Calculations on ZrSiS4 in R-3m with PET-OMat-S (machine-learned potential) yield a lowest optical phonon frequency at Γ (imaginary shown as negative) of -207.8 1/cm. Calculations on GaAlAs2 in Cm (-1.6% uniaxial strain along [100]) with GFN1-xTB (tight binding) yield an elastic strain energy of 1.702 meV per atom and a uniaxial stress σ (positive in tension) of -1.496 GPa.